Computed values

inward diffusion of F at the Si-terminated PtSi(011) surface, axes b < a < c, the most weakly bound atom of an adsorbed layer of 10.1 F atoms/nm² (8 per cell), with the others left on the surface, from its most stable site on the surface to that up to 2.37 Å deep
functional: RPBE on rescaled rev-vdW-DF2 geometries
remark: not checked against measurements; the layer reconstructs the surface, and other reconstructions may be lower; metastable, as a structure with a displaced host atom lies lower; the saddle leads to a state with a displaced host atom; the saddle leads to a state with another adatom moved
zero-point-exclusive overall barrier height: 3.27 eV